First-principles data

WNbSe3Te [#156] was studied in optB86b-vdW (remark: doubtful: it includes the strain energy of another functional's geometry), where its enthalpy of formation equals -0.55 eV atom⁻¹.

Within MACE-MPA-0 (machine-learned potential), TaSi3C4 [P-43m] is found to have an enthalpy of formation of 0.03 eV atom⁻¹.

Within PET-MAD-S 1.6 (machine-learned potential), TiZr3HfN5 [#160] is found to have an enthalpy of formation of -1.95 eV atom⁻¹.

Within PBEsol, AlInPAs [#160] is found to have an enthalpy of formation of -0.32 eV atom⁻¹.